{"formula": "Si: the Si(001) surface with 1 C, 2 O and 3 H added, structure 9a87b7", "xc": "r²SCAN", "ΔE vs. initial structure [eV]": -0.46}